AM05 predicts that Al2Si2S3O3 (space group P1) (remark: doubtful: it includes the strain energy of another functional's geometry) has an energy of mixing ΔE_mix (reference states: AlSiO3 and AlSiS3, both in space group P-31m) of 101.4 meV per atom.